Computed values

compound & symmetry & system & functional & remark & result \\
\hline
MnTiF6 & P-1 & -3% biaxial strain in the (010) plane, other dimensions held & DFT-PBEsol & doubtful & electron effective mass 3.28 electron masses \\
platinum zinc phosphide Pt$_{5}$ZnP & No. 123 & external pressure of 10 GPa & DFT-PBEsol & - & density of states within about 0.2 eV of the Fermi level 0.430 states/eV per atom \\
V$_{2}$W$_{2}$S$_{7}$Te & No. 156 & - & DFT (LDA) & - & density of states within about 0.4 eV of the Fermi level 0.431 states/eV per atom; spin polarisation near the Fermi level -2.86 %; largest spin moment on one atom 0.327 μB \\
Ni5Co2Sn & I4/mmm & - & PBEsol+DMFT & - & largest lasting moment of a d shell in the paramagnet 1.176 μB; largest instantaneous moment of a d shell 1.719 μB; mass enhancement of the quasiparticles 2.533 \\
intermetallic Ta$_{4}$TiFe & No. 12 & - & PBEsol+DMFT & - & largest lasting moment of a d shell in the paramagnet 0.269 μB; largest instantaneous moment of a d shell 1.783 μB; mass enhancement of the quasiparticles 1.141 \\
ErLa$_{2}$O$_{4}$Cl & No. 123 & - & SOGGA & not the ground state & magnetic moment 0.38 μB per atom \\
Al₆NiIrAg₄ & P4mm & - & DFT-r2SCAN & - & volume 15.1 Å³ per atom \\
intermetallic TiRhPdGa & No. 216 & - & DFT-r2SCAN & - & density 9.319 g/cm³; mean distance to the nearest neighbour 2.665 Å; lattice constant a 6.154 Å; mean distance from the Ti site to its 8 nearest neighbours 2.665 Å \\
lanthanum aluminum fluoride LaAlF$_{6}$ & No. 225 & +2% strain along the [110] axis, no transverse cell relaxation & AM05 & doubtful & hole mass (harmonic mean over directions) 5.545 m_e \\
hafnium ruthenium germanide HfRuGe & No. 62 & (100) biaxial strain, ε$_{∥}$ = +1%, ε$_{⊥}$ = 0 & DFT-PBEsol & - & density of states within about 0.4 eV of the Fermi level 0.453 states/eV per atom; energy relative to the unstrained cell 4.744 meV/atom; mean in-plane stress, positive in tension 4.669 GPa \\
Rb$_{4}$Te$_{3}$Se & No. 6 & biaxially strained by +3% in the (001) plane & M08-HX & - & calculated band gap 3.93 eV \\
RbCr5S8 & C2/m & +1.5% biaxial strain in the (001) plane & PBEsol+U & - & magnetic moment 1.07 μB per atom \\